DFT (PBEsol) gives O$_{7}$Sc$_{3}$Ta (C222$_{1}$, no. 20) a calculated smallest valence-to-conduction band gap at the same k-point of 3.501 eV.